When Ag2Ge3Te4 (space group C2/m) is calculated with r²SCAN+rVV10, the ΔH<sub>f</sub> is 0.03 eV/atom. We ran DFT (r2SCAN) on Ag<sub>7</sub>Sb (space group Fm-3m, cubic) and found that its ΔH<sub>f</sub> is 0.05 eV/atom. When Np<sub>3</sub>PN<sub>6</sub> (space group Cmc2<sub>1</sub>, orthorhombic) is calculated with DFT (r2SCAN), the ΔH<sub>f</sub> is -1.37 eV/atom. We ran r²SCAN+rVV10 on Sr2SnSe2S2 (space group P21/m) and found that its ΔH<sub>f</sub> is -1.57 eV/atom. When ordered Rb₀.₂K₀.₈Br (space group I4/mmm, #139) is calculated with r²SCAN+rVV10, the ΔH<sub>f</sub> is -1.98 eV/atom. When C<sub>8</sub>H<sub>18</sub>Cl<sub>2</sub>N<sub>6</sub>O<sub>4</sub>Pt (space group P-1, triclinic) is calculated with r²SCAN+rVV10, the ΔH<sub>f</sub> is -0.46 eV/atom. When SbClF<sub>3</sub> (space group Pm, monoclinic) is calculated with r²SCAN+rVV10, the ΔH<sub>f</sub> is -2.08 eV/atom. We ran DFT (r2SCAN) on Ti3Pd4Au (space group Pmma) and found that its ΔH<sub>f</sub> is -0.54 eV/atom. We ran DFT (r2SCAN) on barium closo-dodecaborate (space group P31c, trigonal) and found that its ΔH<sub>f</sub> is -0.40 eV/atom. When Rb<sub>3</sub>Y<sub>2</sub>PuO<sub>6</sub> (space group C2/m, monoclinic) is calculated with DFT (r2SCAN), the ΔH<sub>f</sub> is -2.86 eV/atom. We ran r²SCAN+rVV10 on Ba<sub>2</sub>Sb<sub>4</sub>SiS<sub>10</sub> (space group P4<sub>2</sub>/mbc, tetragonal) and found that its ΔH<sub>f</sub> is -0.98 eV/atom. We ran r²SCAN+rVV10 on Ca3La5Te8 (space group R-3m) and found that its ΔH<sub>f</sub> is -1.84 eV/atom. We ran DFT (r2SCAN) on PdIrVO<sub>6</sub> (space group P-31c, trigonal) and found that its ΔH<sub>f</sub> is -1.33 eV/atom. We ran r²SCAN+rVV10 on C5H4BF3N2O3 (space group Pca21) and found that its ΔH<sub>f</sub> is -0.77 eV/atom. When Cs<sub>3</sub>In<sub>2</sub>Bi<sub>3</sub> (space group Cmcm, orthorhombic) is calculated with r²SCAN+rVV10, the ΔH<sub>f</sub> is -0.46 eV/atom. We ran DFT (r2SCAN) on Y2Fe3Al (space group P63/mmc) and found that its ΔH<sub>f</sub> is -0.12 eV/atom. When BaCaLa<sub>2</sub>Ir (space group P4/mmm, tetragonal) is calculated with DFT (r2SCAN), the ΔH<sub>f</sub> is -0.36 eV/atom. We ran r²SCAN+U on Rb3AgNi2Cl9 (space group P-3m1) and found that its ΔH<sub>f</sub> is -1.42 eV/atom. We ran DFT (r2SCAN) on SrNbVO<sub>6</sub> (space group P3, trigonal) and found that its ΔH<sub>f</sub> is -2.94 eV/atom. We ran r²SCAN+rVV10 on C<sub>14</sub>H<sub>12</sub>Br<sub>4</sub>Hg<sub>2</sub>N<sub>4</sub> (space group P-1, triclinic) and found that its ΔH<sub>f</sub> is -0.06 eV/atom. When Ba<sub>4</sub>InSn (space group C2/c, monoclinic) is calculated with DFT (r2SCAN), the ΔH<sub>f</sub> is -0.52 eV/atom. When CrMnGa (space group I4mm) is calculated with DFT (r2SCAN), the ΔH<sub>f</sub> is -0.11 eV/atom. When TaNi<sub>9</sub>Al<sub>2</sub> (space group P4/mmm, tetragonal) is calculated with DFT (r2SCAN), the ΔH<sub>f</sub> is -0.42 eV/atom. When MgZr5Co6 (space group Immm) is calculated with DFT (r2SCAN), the ΔH<sub>f</sub> is -0.27 eV/atom.